DFT-r2SCAN run on Th2PtAs2 in P63/mmc finished: hyperbolic bandwidth = 0.00 eV, CIE 1976 a,b chroma = 3, L* value = 68, a* value = 2, b* value = 3, lowest plasma energy Ep over electric-field directions = 1.85 eV
DFT-r2SCAN run on Ta5Ge3 in I4/mcm finished: hyperbolic bandwidth = 0.00 eV, CIE 1976 a,b chroma = 4, L* value = 75.8, a* value = -1, b* value = 4, lowest plasma energy Ep over electric-field directions = 3.89 eV